Simulation summary

formula, space group, theory, energy relative to the composition-weighted average of EuIr2Ge2 and SrIr2Ge2 in their I4/mmm forms [meV per atom], VRH Poisson's ratio, v_L (polycrystal) [km/s], transverse elastic wave velocity in the polycrystal [km/s], Θ_D (elastic) [K]
EuGe4Ir4Sr, Cmmm, r²SCAN, 3.050, 0.226, 4.339, 2.582, 320.8